DFT results

[DFT-HSE06] baddeleyite (ZrO2), Ge_{Zr}, charge +1, spin 1/2, about C1 symmetry, nucleus: Zr with 7 O at 2.03 to 2.22 Å, 2.21 Å from the atom with the most spin (remark: the isotropic part lacks core polarization): axial hyperfine parameter b of ⁹¹Zr (defined by A∥ = a + 2b) = -0.55 MHz
[DFT-HSE06] HfZrO4 [Pc], vacancy of O next to a vacancy of O, polar orthorhombic phase, Hf and Zr in alternate (001) planes, charge +1, spin 1/2, on the O site with 1 Hf and 2 Zr at a mean 2.11 Å and the O site with 2 Hf and 2 Zr at a mean 2.19 Å, about C1 symmetry, nucleus: Zr with 5 O at 2.03 to 2.29 Å, 3.93 Å from the atom with the most spin (remark: the isotropic part lacks core polarization): axial hyperfine parameter b of ⁹¹Zr (defined by A∥ = a + 2b) = -9.70 MHz